Compound  Symmetry  Functional  Remark  Energy of formation [eV/atom]
HfGeO4  Ima2  r2SCAN  doubtful: it includes the strain energy of another functional's geometry  -2.59